{"compound": "MoCo2Ni", "space_group": "P4/mmm", "method": "r2SCAN", "mean Fermi velocity [10⁵ m/s]": 2.211, "shear modulus (Hill average) [GPa]": 128.8, "Young's modulus (Hill average) [GPa]": 334.2, "elastic constant C11 [GPa]": 394.0, "elastic constant C12 [GPa]": 211.8, "elastic constant C13 [GPa]": 212.8}
{"compound": "tetragonal In2PSb", "space_group": "#115", "system": "at 1.5 GPa", "method": "LDA", "mean Fermi velocity [10⁵ m/s]": 9.962}
{"compound": "hexagonal AuBi", "space_group": "#194", "method": "WC", "remark": "doubtful", "mean Fermi velocity [10⁵ m/s]": 9.752}
{"compound": "tetragonal CuSnBi", "space_group": "#107", "method": "BEEF-vdW", "remark": "doubtful", "mean Fermi velocity [10⁵ m/s]": 7.988}
{"compound": "tetragonal NiPd2Fe", "space_group": "#123", "system": "-1% biaxial strain in the (001) plane", "method": "r2SCAN", "remark": "doubtful", "mean Fermi velocity [10⁵ m/s]": 3.619}
{"compound": "omega-Ti", "system": "+0.5% uniaxial strain along [0001]", "method": "PBEsol", "mean Fermi velocity [10⁵ m/s]": 2.310, "energy relative to the unstrained cell [meV/atom]": 0.339, "uniaxial stress, positive in tension [GPa]": 1.183}
{"compound": "cubic RuPd3", "space_group": "#221", "method": "rSCAN", "remark": "doubtful", "mean Fermi velocity [10⁵ m/s]": 3.436}
{"compound": "orthorhombic ScPtAuCu", "space_group": "#47", "system": "+2.25% biaxial strain in the (001) plane", "method": "r2SCAN", "mean Fermi velocity [10⁵ m/s]": 4.418, "energy relative to the unstrained cell [meV/atom]": 6.197, "mean in-plane stress, positive in tension [GPa]": 3.259}
{"compound": "hexagonal TaN", "space_group": "#194", "method": "WC", "remark": "doubtful", "mean Fermi velocity [10⁵ m/s]": 4.059}
{"compound": "L12 PtCu3", "system": "+1.5% uniaxial strain along [110]", "method": "r2SCAN+SOC", "remark": "doubtful", "mean Fermi velocity [10⁵ m/s]": 5.178}
{"compound": "CsCl-type LaP", "method": "SCAN", "remark": "doubtful", "mean Fermi velocity [10⁵ m/s]": 3.936}
{"compound": "rhombohedral AgZnIn2", "space_group": "#166", "system": "+2.4% biaxial strain in the (0001) plane", "method": "r2SCAN", "remark": "doubtful", "mean Fermi velocity [10⁵ m/s]": 9.838}